First-principles data

crystal	case	method	remark	ω_soft (E ∥ a) [1/cm]	frequency of the soft mode polarized along b [1/cm]	soft-mode frequency ω_s in the c direction [1/cm]	relative contribution of the soft mode to the lattice dielectric constant along a	fraction of the b-axis ionic permittivity due to the soft mode	fractional soft-mode contribution to ε_ion along c
perovskite-phase SrTiO₃ with Mg occupying 1 of the Sr sites in 8 formula units	stress-free, space group Amm2, pseudocubic axes a ≤ b ≤ c	PBEsol	the same calculation in r2SCAN+rVV10 missed its lab check; the cell is polar, so this may be a frozen ferroelectric's response; omits the quantum motion that keeps real SrTiO3 non-polar	82	106	106	0.44	0.11	0.11
rutile TiO₂ supercell (8 formula units) containing 1 oxygen vacancy and 2 Al substituting for Ti	film orientation: (001), biaxial strain: -1%, space group: Cm, configuration: lowest in energy found, axes: ideal rutile cell with a ≤ b	LDA	the same calculation in r2SCAN+rVV10 missed its lab check; r2SCAN+rVV10 missed a lab check of how strain shifts anatase's soft mode; undoped rutile TiO2 comes out much too soft	119	119	153	0.11	0.11	0.54